Calculated properties

Within r2SCAN, InAlP2 (P-4m2) with Te on 3.12% of the P sites (6.8×10²⁰ cm⁻³) (ordered alloy, periodic array of neutral dopants, at the undoped r2SCAN lattice, no spin-orbit coupling) (remark: not checked against measurements) is found to have a doping-induced valence band edge shift (aligned at the host cores) of -0.039 eV, an unfolded weight at the valence band edge E_v of 99 %, a proportion of the VBM wavefunction residing on Te of 3.1 %, a conduction-band shift ΔE_c relative to the undoped crystal, aligned at the host cores of -0.067 eV, a spectral weight retained by the conduction band edge of 94 % and a tellurium character of the conduction band edge of 1.6 %.

Within PBEsol ΔSCF on r²SCAN+rVV10 geometries, a Ta atom (in C6H18N3Ta; bonded to 3 N, and to O of the surface) of the adsorbed product of the step O-Ta(NMe2)4* + H → O-Ta(NMe2)3* + HNMe2 (earlier: Ta(NMe2)5 binds at O-H and loses NMe2 as HNMe2) on α-cristobalite SiO2(101) with 4.9 single silanols per nm² (coverage 0.61 per nm²) (remark: not checked against measurements; the product may have lower forms; about the mean of a spin-split line; less sure for a transition metal in a compound) is found to have a Ta 4f7/2 BE shift referenced to Ta bonded to 5 N in the free pentakis(dimethylamino)tantalum molecule of 0.47 eV.

The (O_N–B_Al) defect complex in wurtzite AlN in P6₃mc (charge 0, spin 1/2, about Cs symmetry, nucleus: N with 1 B at 1.59 Å and 3 Al at 1.92 Å, 1.59 Å from the atom with the most spin, mean of 2 alike) was studied in HSE06, where its isotropic part of the nitrogen-14 hyperfine tensor equals 12.5 MHz, its nitrogen-14 anisotropic hyperfine parameter (A∥ − a)/2 equals 2.37 MHz, its ¹⁴N nuclear quadrupole coupling constant equals 1.40 MHz, its η_Q equals 0.19, its integrated spin magnetization in the atom's Voronoi volume equals 0.051 electrons and its s-projected spin magnetization within the atom's PAW sphere equals 0.004 electrons.

Within LAK on r²SCAN geometries, Si-doped BP (F-43m, 6.25% of B sites substituted, 2.7×10²¹ cm⁻³) (periodic dopants in charge state q = 0, undoped lattice parameters from r2SCAN, w/o SOC) (remark: not checked against measurements) is found to have a Fermi level referenced to the CBM in the charged, jellium-compensated undoped cell with as many conduction electrons of 0.462 eV.